At the RPBE//rev-vdW-DF2 level, CH3C(CH3)NH on the (111) surface of molybdenum (remark: the same calculation in rev-vdW-DF2 missed its lab check) shows a surface binding energy of the adsorbate, Eb (negative if bound) of -0.84 eV and a formation energy referenced to gas-phase CH4, NH3 and H2 of 2.64 eV.

At the ωB97M-V//r2SCAN+rVV10 level, PhSH adsorbed on Si(100)-(2×1), with one H on each dimer atom (molecular adsorbate, areal density 0.85 nm⁻²) (remark: not checked against measurements) shows an adsorption energy, negative when adsorption is favourable of -0.50 eV.

According to HSE06-D3//r2SCAN+rVV10, GeH4 on amorphous Al2O3 with fluorine at 7.2 per nm² (molecular adsorbate, areal density 0.90 nm⁻²) (remark: not checked against measurements; one small patch, and a learned potential made the glass; the surface is metastable, as it has a lower form) has an adsorption energy, negative when adsorption is favourable of -0.54 eV.

According to RPBE-D3//r2SCAN+rVV10, SiHMe3 adsorbed on α-cristobalite SiO2(101) with 4.9 Si-CH3 per nm² (molecular adsorbate, areal density 0.61 nm⁻²) (remark: not checked against measurements) has an adsorption energy, negative when adsorption is favourable of -0.36 eV.

According to RPBE-D3//r2SCAN+rVV10, B2H6 on hydroxylated monoclinic HfO2(-111) with 2.3 terminal and 2.3 bridging OH per nm² (molecular adsorbate, areal density 0.76 nm⁻²) (remark: not checked against measurements; at best metastable, as a reacted form is lower in r2SCAN+rVV10) has an adsorption energy, negative when adsorption is favourable of -0.47 eV.

According to vdW-DF2, Hf(OiPr)4 adsorbed on bare Ru(0001) (molecular adsorbate, areal density 0.63 nm⁻²) (remark: the same calculation in r2SCAN+rVV10 missed its lab check; counts from the monomer, though the vapour can be largely dimers) has an adsorption energy, negative when adsorption is favourable of -1.61 eV.